Calculated properties

crystal  space group  case  method  remark  result
PtCu5  Cmmm  P = 5 GPa  AM05  -  density of states within about 0.2 eV of the Fermi level 0.299 states/eV per atom
CdV2O6  Amm2  -  HSE06  -  theoretical band gap 3.41 eV
CIF3  Cmc21  -  HSEsol  -  theoretical band gap 4.66 eV
TaW7  P4/mmm  ε_biax = +2% in the (100) plane, all other strains zero  r2SCAN  -  theoretical band gap 0.00 eV
VW2Si6  Immm  uniaxial strain ε = -0.8% along [100]  r2SCAN  -  longest distance from V to its first shell of neighbours 2.571 Å; mean transverse strain 0.217 %
CaAl2S4  I422  uniaxial strain ε = +1.6% along [100]  HSE06  doubtful  hole mass (harmonic mean over directions) 1.062 m_e
Zr2Ti4GeAs2  Amm2  P = 4.5 GPa  LDA (VWN)  -  density of states within about 0.2 eV of the Fermi level 0.548 states/eV per atom
CePtSi  I41md  P = 4.5 GPa  OFR2  -  volume 19.7 Å³ per atom
Ta5Al  C2/m  -  PET-OMat-S (machine-learned potential)  without LO-TO splitting  highest zone-center phonon frequency 294 cm⁻¹
Al4Te3Se3  Cm  with the lattice vectors of Al4Te3S3  HSE06  -  theoretical band gap 2.77 eV
HfSnS2Te2  Imma  -2.4% biaxial strain in the (001) plane  rev-vdW-DF2  -  density of states within about 0.4 eV of the Fermi level 0.349 states/eV per atom; energy relative to the unstrained cell 5.920 meV/atom; mean in-plane stress, positive in tension -1.478 GPa
LaLuV2O8  I-4m2  (100) biaxial strain, ε = -1.6%  PBEsol  -  volume 13.5 Å³ per atom
Pb4Sn3S6Se  Cm  uniaxial strain ε = +1% along [010]  HSE06  -  theoretical band gap 0.46 eV
FePdNi  C2/m  -  mBEEF  -  net magnetic moment 1.37 μB per atom
U2RhTl8  P4/mmm  -  HSE06  -  theoretical band gap 0.00 eV
Y2SeO6  I-42m  -  HSE06  -  mean electron effective mass 0.62 electron masses
Pt2HfGe2  I4/mmm  -  r2SCAN  -  formation energy -0.41 eV per atom
Nb4Cu3Rh  Pmmm  -  HSE06  -  volume 15.0 Å³ per atom
TiFe5  F-43m  -  mTASK  doubtful  density of states within about 0.2 eV of the Fermi level 0.318 states/eV per atom; spin polarisation near the Fermi level -33.45 %; largest spin moment on one atom 3.250 μB
HgCN2  R-3m  -  WC  -  theoretical band gap 0.98 eV
K2SI3Br3  Fmm2  ε_biax = +2.4% in the (001) plane, all other strains zero  HSE06  doubtful  hole mass (harmonic mean over directions) 0.891 m_e
Mn6CO2  P-31m  P = 10 GPa  rev-vdW-DF2+SOC  -  density of states within about 0.2 eV of the Fermi level 1.033 states/eV per atom; largest spin moment on one atom 2.031 μB; largest orbital moment on one atom, in size 0.002 μB
BaCuSbTe3  P21/m  -  r2SCAN  -  hole mass (harmonic mean over directions) 0.879 m_e
Y2TaNbO8  P2  -  PBEsol  -  density 6.652 g/cm³; mean distance to the nearest neighbour 1.973 Å; lattice constant a 5.098 Å; lattice constant b 5.406 Å; lattice constant c 5.283 Å; β of the conventional cell 96.48 °
ScAg5  C2/m  (010) biaxial strain, ε = -1%  PET-MAD-S 1.6 (machine-learned potential)  -  volume 17.8 Å³ per atom
cytosine monohydrate (C4H7N3O2)  P21/c  -  LDA  -  hole mass (harmonic mean over directions) 4.726 m_e
YSc2InC  P4/mmm  -  r2SCAN  -  density of states within about 0.2 eV of the Fermi level 0.133 states/eV per atom
W2IrRh3Al2  Amm2  -  r2SCAN  -  volume 13.9 Å³ per atom
CdAg3  C2/m  -  RPA@r²SCAN  -  formation energy -0.05 eV per atom
Ba4RhP  C2/m  -  MACE-MPA-0 (machine-learned potential)  -  formation energy -0.50 eV per atom
Ag4AlGa3Se8  C2  -  PBEsol  -  hole mass (harmonic mean over directions) 0.151 m_e
Fe6InSb  P4/mmm  -  PBEsol+SOC  -  theoretical band gap 0.00 eV